First-principles data

3C-carborundum [F-43m], Si-site W, 3C polytype, charge +1, spin 1/2, about D2d symmetry, nucleus: Si with 4 C at 1.87 to 1.90 Å, 3.13 Å from the atom with the most spin, mean of 8 alike / r2SCAN on HSE06 geometries (remark: the isotropic part lacks core polarization) / isotropic hyperfine interaction with the ²⁹Si nucleus -49.0 MHz / b(²⁹Si) (A∥ = a + 2b) -3.01 MHz
elemental silicon (Si), complex of substitutional S and H at an interstitial site, charge 0, spin 1/2, about C3v symmetry, nucleus: Si with 4 Si at 2.35 to 2.37 Å, 3.81 Å from the atom with the most spin, mean of 6 alike / HSE (remark: the cell is far too small for this state; the isotropic part lacks core polarization) / isotropic hyperfine interaction with the ²⁹Si nucleus -22.6 MHz / b(²⁹Si) (A∥ = a + 2b) -1.01 MHz